compound & space group & case & method & result \\
\hline
trigonal Co3Ag2 & #156 & - & PBEsol & density of states within about 0.4 eV of the Fermi level 0.898 states/eV per atom; spin polarisation near the Fermi level -58.95 %; largest spin moment on one atom 1.793 μB \\
monoclinic Y2Fe2CSi2 & #12 & - & LDA & density of states within about 0.4 eV of the Fermi level 0.492 states/eV per atom \\
NbNiSi2 & P4/nmm & - & OFR2 & density of states within about 0.4 eV of the Fermi level 0.528 states/eV per atom; spin polarisation near the Fermi level -8.66 %; largest spin moment on one atom 0.322 μB \\
tetragonal SrCa2ZnN & #123 & neutral native N interstitial (N_i), 30 atoms/cell & BEEF-vdW & density of states within about 0.4 eV of the Fermi level 0.628 states/eV per atom \\
orthorhombic Sc5Co2Ag & #69 & substitutional Pd on the Ag site (Pd_Ag), on 1 of 4 sublattice sites & HSE06 & density of states within about 0.4 eV of the Fermi level 0.711 states/eV per atom \\
monoclinic TaSn2S3Te3 & #8 & - & LDA & density of states within about 0.4 eV of the Fermi level 0.430 states/eV per atom \\
tetragonal Ta2Mn & #139 & neutral Mn vacancy (V_Mn), 27 atoms/cell & r2SCAN & density of states within about 0.4 eV of the Fermi level 0.457 states/eV per atom \\
CuInCrS4 & Imma & - & r2SCAN & density of states within about 0.4 eV of the Fermi level 0.512 states/eV per atom; spin polarisation near the Fermi level 47.65 %; largest spin moment on one atom 2.827 μB \\
Au5Ga2Pb2 & C2/m & - & r2SCAN & density of states within about 0.4 eV of the Fermi level 0.329 states/eV per atom \\
orthorhombic SrAuZn2Ge & #42 & - & HSE06 & density of states within about 0.4 eV of the Fermi level 0.277 states/eV per atom \\
Cu2CrSiSe4 & Fmm2 & - & PBEsol & density of states within about 0.4 eV of the Fermi level 0.323 states/eV per atom; spin polarisation near the Fermi level 98.46 %; largest spin moment on one atom 3.558 μB \\
orthorhombic BaSrNi2Pb6 & #38 & - & r2SCAN & density of states within about 0.4 eV of the Fermi level 0.431 states/eV per atom \\